Simulation summary

GGA-PBEsol predicts that the band of the antisymmetric Mo-O stretch of O bonded to Mo (one mode per cell) at the reacting site after the step N-H* + MoO2Cl2 → N-MoO2Cl* + HCl on TiN(111) terminated with a complete NH layer continuing the N sublattice (A_cell = 0.9 nm²) (remark: an idealized termination; the product may have lower forms) has a mean length of the stretching bonds of 1.717 Å. harmonic transition-state theory on optB88-vdW//rev-vdW-DF2 gives the reaction Si2Cl6* → SiCl2SiCl3* + Cl* on Si-terminated CoSi2(111) precovered with 2.7 Me-amd per nm² (1.49 nm² cell, Me-amd: N,N'-dimethylacetamidinate) (remark: the same calculation in rev-vdW-DF2 missed its lab check on clean surfaces' barriers; the layer has a lower arrangement that the search missed; the barrier may be too low, as DFT didn't follow the whole path; may be too fast, as any rise to the separated fragments isn't counted) a log10 of the forward rate constant in s⁻¹ (200 °C) of 11.4, a log10 of the forward rate constant in s⁻¹ (300 °C) of 11.7, a log10 of the forward rate constant in s⁻¹ (400 °C) of 11.9 and a log10 of the reaction probability per collision from the gas (300 °C, if the layer doesn't block it) of 0.0. TASK predicts that an O vacancy with 2 H atoms added near the interface between amorphous Al₂O₃ and β-Ga₂O₃(2̄01) (3.3 Å from interface 1 on the β-Ga₂O₃ side) (remark: one site in one model; one charge is only metastable; includes a wider rearrangement of the stack; its depth differs with its charge; the same calculation in HSE06 missed its lab check) has a transition level above valence band of β-Ga2O3 (+2/+1) of 4.86 eV. GGA-PBEsol gives the band of the bend of CH bonded to two C and Ru (mixed with the C-C stretch of CH bonded to two C and Ru; the 4th highest in wavenumber of 8 such; 2 modes per cell) at the reacting site after the step Ru(chd)(CO)3 → Ru(chd)(CO)2* + CO (chd = 1,3-cyclohexadiene) on α-cristobalite SiO₂(101) surface with 4.9 single silanol groups per nm² (A_cell = 1.6 nm²) (remark: such values missed their lab check in r2SCAN+rVV10; the product may have lower forms) a harmonic wavenumber (intensity-weighted mean) of 1070 cm-1.